DFT results

Sr₄CoFeN₄ (P4/mmm)
functional: DFT (r2SCAN)
net magnetic moment: 0.00 μB/atom

BaOs2O6 (P-31m)
functional: DFT (r2SCAN)
net magnetic moment: 0.00 μB/atom

RhAu₃Sb₂ (P2₁/c)
functional: r2SCAN+rVV10
net magnetic moment: 0.00 μB/atom

ordered W₀.₅Mo₀.₅CrC₂ (R3̄m)
functional: DFT (r2SCAN)
net magnetic moment: 0.00 μB/atom

PmUSn₃ (P4/mmm)
functional: DFT (r2SCAN)
remark: 4f moments left out; the magnetic order is undecided
net magnetic moment: 0.00 μB/atom

Ag2Zn3O4 (P3m1)
functional: DFT (r2SCAN)
remark: the magnetic order is undecided
net magnetic moment: 0.06 μB/atom

CuW₂O₆ (P2₁/c)
functional: DFT (r2SCAN)
net magnetic moment: 0.00 μB/atom

ZrTi₂C (R3̄m)
functional: DFT (r2SCAN)
net magnetic moment: 0.00 μB/atom

YNiRuIrPdZn (P4/nmm)
functional: DFT (r2SCAN)
net magnetic moment: 0.00 μB/atom

Ca₃LaMnBi₅ (P4mm)
functional: DFT (r2SCAN)
net magnetic moment: 0.06 μB/atom

ordered Cs₀.₁₂₅K₀.₇₅Na₀.₁₂₅Ge₀.₅Si₀.₅ (Pbca)
functional: DFT (r2SCAN)
net magnetic moment: 0.00 μB/atom

YCu₃O₆ (C2/c)
functional: DFT (r2SCAN)
net magnetic moment: 0.00 μB/atom

K₆MgSi₈ (Pa3̄)
functional: DFT (r2SCAN)
net magnetic moment: 0.00 μB/atom

BaBiSnF₇ (P2₁/c)
functional: DFT (r2SCAN)
net magnetic moment: 0.00 μB/atom

Ta₃V (Cmmm)
functional: DFT (r2SCAN)
net magnetic moment: 0.00 μB/atom

Zn3O2S (Pmc21)
functional: r2SCAN+rVV10
net magnetic moment: 0.00 μB/atom

Cu₂FeAlRh₂O₇ (R3m)
functional: r2SCAN+U+rVV10
remark: the magnetic order is undecided
net magnetic moment: 0.00 μB/atom

TcOsB₄ (P6̄m2)
functional: DFT (r2SCAN)
net magnetic moment: 0.00 μB/atom

Sc₂IrO₅ (Cc)
functional: DFT (r2SCAN)
remark: the magnetic order is undecided
net magnetic moment: 0.05 μB/atom

LaRuSiO5 (C2/c)
functional: hybrid DFT (HSE06)
net magnetic moment: 0.00 μB/atom

AlVO(BO3) (P21/c)
functional: r2SCAN+U
net magnetic moment: 0.00 μB/atom

HfMoMn₄ (F4̄3m)
functional: DFT (r2SCAN)
net magnetic moment: 0.00 μB/atom

GeTaSe₄ (Pm)
functional: r2SCAN+rVV10
net magnetic moment: 0.00 μB/atom

Ca3Fe2Si4O14 (C2/c)
functional: r2SCAN+U
net magnetic moment: 0.00 μB/atom